DFT results

tetragonal YOCl(100) (space group P4/nmm, No. 129), 7.8 Å film | DFT-PBE | ⟨d_NN⟩: 2.409 angstrom | film thickness (nucleus to nucleus): 6.094 angstrom | separation of the closest pair of atoms: 2.157 angstrom
K2PtS2 (space group Immm), (010) surface, 10.3 Å film | DFT (LDA) | computed minimum direct band gap: 0.718 eV